Simulation summary

ordered Ti2P0.5As0.5Bi [P2/m] by PBEsol -> formation enthalpy -0.66 eV per atom